Simulation summary

## AsClSe (P21/c)
r2SCAN+rVV10 results
nearest neighbours (As–Cl): 2.32 Å
nearest neighbours (As–Se): 2.42 Å

## Ni5PtSc6 (Cmmm)
r2SCAN results
states at Fermi level with spin-orbit coupling: 0.64 per eV per atom
cohesive energy with spin-orbit coupling: 4.94 eV/atom